First-principles data

B3LYP-D4/C-PCM with no outer waters predicts that aqueous [Ag(C2H3O2)(H2O)2] (distorted T-shaped, singlet, ligand bound by 1 carboxyl O; ligand, in any protonation state: acetate) has a bond length r(O-H) at the H bearing the most positive charge of 0.971 Å, a zero-point vibrational energy of 252.9 kJ/mol and a coordination number of silver of 3.

B3LYP-D4/C-PCM with no outer waters predicts that [Fe(C6H5N3)(OH)(H2O)4]²⁺(aq) (octahedral, sextet, ligand bound by 1 ring N, protonated at ring N; ligand, in any protonation state: benzotriazole) has a bond length r(O-H) at the H bearing the most positive charge of 0.972 Å, a zero-point vibrational energy of 577.1 kJ/mol and a coordination number of iron of 6.

B3LYP-D4/C-PCM with no outer waters predicts that [Cu(C2H7NO)(H2O)2]⁺ dissolved in water (T-shaped, singlet, ligand bound by 1 amine N, protonated at alcohol O; ligand, in any protonation state: ethanolamine) has a bond length r(O-H) at the H bearing the most positive charge of 0.971 Å, a zero-point vibrational energy of 393.0 kJ/mol and a coordination number of copper of 3.

B3LYP-D4/C-PCM with no outer waters predicts that the aqueous species Ag(SO4)(H2O)3⁻ (distorted tetrahedral, singlet, ligand bound by 1 sulfuryl O; ligand, in any protonation state: sulfate) (remark: a structure keeps a stray imaginary mode) has a bond length r(O-H) at the H bearing the most positive charge of 0.971 Å, a zero-point vibrational energy of 232.6 kJ/mol and a coordination number of silver of 4.